DFT results

DD-r2SCAN gives As_Hf in m-hafnia (in its lowest form at each charge) (remark: not checked against measurements) a transition level above valence band (+1/-1) of 2.83 eV, a pressure coefficient of the transition level's height above the valence band (+1/-1) of 39 meV/GPa and a pressure coefficient of the transition level's depth below the conduction band (+1/-1) of -31 meV/GPa. DD-r2SCAN predicts that a vacancy of O next to interstitial H in HfZrO4 (Pc) (an ordered alloy, in its lowest form at each charge) (remark: its two charges lie on unlike sites or axes; not checked against measurements) has a transition level above valence band (-1/-2) of 5.57 eV, a pressure coefficient of the transition level's height above the valence band (-1/-2) of 10 meV/GPa and a pressure coefficient of the transition level's depth below the conduction band (-1/-2) of 3 meV/GPa.